Compound & Space group & Case & Theory & Remark & Defect formation energy [eV] \\
\hline
ordered In0.75Ga0.25Te0.5Se0.5 & Pm, no. 6 & neutral In-site vacancy (next to 1 Ga, 1 Se and 2 Te), supercell size: 32 atoms, reference: pure elements & r2SCAN+D3(BJ)-ATM & - & 2.36 \\
Cd5HgSSe5 & R3, no. 146 & neutral Se-site vacancy (site 3 of 3), supercell size: 24 atoms, reference: pure elements & r2SCAN+D4 & doubtful: it includes the strain energy of another functional's geometry & 2.55 \\
Cu7Al & Fm-3m & neutral Al-on-Cu antisite (next to 2 Al and 10 Cu), 32-atom cell, Cu-rich & PET-OMat-S (machine-learned potential) & - & 0.36 \\
Ta3VN4 & P-6m2 & neutral N interstitial, 32-atom cell, from the pure elements & PBEsol & - & 4.13 \\
CaNi3Si2 & P6/mmm, no. 191 & neutral Si-site vacancy, supercell size: 36 atoms, reference: pure elements & MACE-MPA-0 (machine-learned potential) & - & 2.07 \\
Pt2AgSe3 & P-3m1, no. 164 & neutral Ag-on-Pt antisite defect (6-fold site), supercell size: 36 atoms, reference: pure elements & PET-OMat-S (machine-learned potential) & - & 0.78 \\
ZrNbSe2Te2 & P2/m & neutral Se vacancy, 24-atom cell, from the pure elements & SevenNet-0 (machine-learned potential) & doubtful: it includes the strain energy of another functional's geometry & 1.98 \\
Y2IrIn & P4/mmm, no. 123 & neutral Ir-site vacancy, supercell size: 32 atoms, reference: pure elements & r2SCAN+SOC & doubtful: it includes the strain energy of another functional's geometry & 1.12 \\
KIBr6 & C2/m, no. 12 & neutral Br-on-I antisite defect, supercell size: 40 atoms, reference: pure elements & PBEsol & - & 0.52 \\
Sn2Ge3SiN8 & R3m & neutral Sn vacancy (6-fold site), 28-atom cell, from the pure elements & SCAN+rVV10 & doubtful: it includes the strain energy of another functional's geometry & 6.39 \\
Hf2FePdCu2Al2 & Pmm2, no. 25 & neutral Hf-site vacancy, supercell size: 32 atoms, reference: pure elements & r2SCAN & - & 2.22 \\
ZnIn2SnO6 & R3, no. 146 & neutral Zn-on-In antisite defect (site 1 of 2), supercell size: 40 atoms, reference: pure elements & HSE06 & doubtful: it includes the strain energy of another functional's geometry & 3.21 \\
Ca3CoIn3Sn2 & P-62m, no. 189 & neutral In-on-Ca antisite defect, supercell size: 27 atoms, reference: pure elements & HSE06 & doubtful: it includes the strain energy of another functional's geometry & 0.82 \\
La3PdIn11 & P4/mmm, no. 123 & neutral La-site vacancy (12-fold site), supercell size: 30 atoms, reference: pure elements & r2SCAN & - & 2.97 \\
Cd2HgTe3 & P-4m2, no. 115 & neutral Te-site vacancy (site 2 of 3), supercell size: 24 atoms, reference: pure elements & optB88-vdW & doubtful: it includes the strain energy of another functional's geometry & 1.48 \\
Nb5TiC6 & C2/m, no. 12 & neutral Nb-site vacancy (site 3 of 3), supercell size: 36 atoms, reference: pure elements & r2SCAN+SOC & doubtful: it includes the strain energy of another functional's geometry & 5.01 \\
LaPt4Ge12 & Im-3, no. 204 & neutral C interstitial, supercell size: 34 atoms, reference: pure elements & r2SCAN & - & 2.40 \\
ordered Ga0.5Al0.5P & P21/m, no. 11 & neutral P-on-Ga antisite defect, supercell size: 32 atoms, reference: pure elements & PET-OMat-S (machine-learned potential) & - & 1.50 \\
KCN4HO5 & Cc, no. 9 & neutral N-site vacancy (site 3 of 4), supercell size: 24 atoms, reference: pure elements & vdW-DF2 & - & 1.40 \\
L13 Pt3Cu & - & neutral Cu-site vacancy, 32-site supercell, μ_Pt at the Pt-rich limit & HSE06 & doubtful: it includes the strain energy of another functional's geometry & 0.55 \\
SrGa4O7 & Pmn21, no. 31 & neutral Sr self-interstitial, supercell size: 48 atoms, reference: pure elements & PBEsol & - & -0.35 \\
TaSi2C3 & Cm, no. 8 & neutral Si-site vacancy (site 4 of 4), supercell size: 36 atoms, reference: pure elements & HSE06 & doubtful: it includes the strain energy of another functional's geometry & 2.74 \\
Sr2Zn3Ga4Ge & P-4m2 & neutral Ge-on-Ga antisite (site 3 of 3), 30-atom cell, from the pure elements & N12 & doubtful: it includes the strain energy of another functional's geometry & 0.13 \\
ordered Zr2Ga0.5Al0.5 & P4/mcc, no. 124 & neutral Al-site vacancy, supercell size: 24 atoms, reference: pure elements & MACE-MPA-0 (machine-learned potential) & - & 2.48 \\
Cs2BaSn2Te4 & C2/m, no. 12 & neutral Ba self-interstitial, supercell size: 27 atoms, reference: pure elements & LDA & doubtful: it includes the strain energy of another functional's geometry & -1.02 \\
Ba2Sr7 & P-3m1, no. 164 & neutral Ba self-interstitial, 36-site supercell, μ_Ba at the Ba-rich limit & r2SCAN+rVV10 & doubtful: it includes the strain energy of another functional's geometry & 1.20 \\
YbIr2 & Fd-3m & neutral N interstitial, 24-atom cell, Ir-rich & HSE06 & doubtful: it includes the strain energy of another functional's geometry & 0.72 \\
ordered Ta1.5Nb0.5CN & P3m1, no. 156 & neutral C-on-N antisite defect (next to 4 Ta), supercell size: 32 atoms, reference: pure elements & MS-B86bl & - & 1.26 \\
ordered Ga0.5Al0.5As0.75Sb0.25 & Cm, no. 8 & neutral Sb-site vacancy (site 1 of 2), supercell size: 48 atoms, reference: pure elements & r2SCAN & doubtful & 2.67 \\
SrP4 & P21/c, no. 14 & neutral P-site vacancy (4-fold site), 30-site supercell, μ_P at the P-rich limit & HSE06 & doubtful: it includes the strain energy of another functional's geometry & 1.45 \\
SrAlVO5 & C2/c, no. 15 & neutral vanadium-site vacancy, supercell size: 32 atoms, reference: pure elements & r2SCAN & - & 12.95 \\
InSn2Se4 & I-42d, no. 122 & neutral In-site vacancy, supercell size: 28 atoms, reference: pure elements & HSE06 & doubtful: it includes the strain energy of another functional's geometry & 2.14 \\